Simulation summary

Q: What does r2SCAN on HSE06 geometries give for the silicon-hydrogen pair (Si_Ga–Hᵢ) in zinc-blende gallium monoarsenide (charge +1, spin 1/2, about C3v symmetry, nucleus: As with 4 Ga at 2.44 to 2.45 Å, 8.5 Å from the atom with the most spin, mean of 3 alike) (remark: this charge is never the stable one)?
A: The quadrupole coupling eQVzz/h of ⁷⁵As is 6.94 MHz and the net spin on the atom (in its Voronoi cell) is 0.008 electrons.